DFT results

r²SCAN+rVV10 gives the etch step (*O)3Si(NH2) + H2O(g) → (*O)2Si(NH2)(OH) + *OH (H2O breaking the Si-O back bond) on (101)-oriented α-cristobalite SiO2 with 4.9 single surface silanol groups per square nanometer (lateral cell size: 1.63 nm²) (remark: charges from the smooth valence density) a QTAIM charge of the reacting Si atom in the transition state of 3.20 e and a QTAIM charge of the reacting H atom in the transition state of 0.70 e. r²SCAN predicts that an O atom (bonded to 1 In, 1 Ga and 1 Zn; 3.13 Å from the defect) at an O vacancy (charge +2; the missing O was bonded to 2 Ga and 1 Zn; nearest metals Ga at 2.1 Å, Ga at 2.7 Å, Zn at 2.7 Å, Ga at 3.4 Å and Zn at 3.9 Å) in non-crystalline InGaZnO4 formed by cooling at 270 kelvin per picosecond (remark: not checked against measurements; a learned potential made the glass; without the cell's charged background, about 0.2 eV higher per unit of positive charge; with the core hole its sign may differ) has an initial-state contribution to the O 1s binding energy shift from the average over O atoms in the defect-free film of -0.13 eV and an initial-state O 1s core-level binding energy shift relative to the same atom in the defect-free structure of -0.19 eV.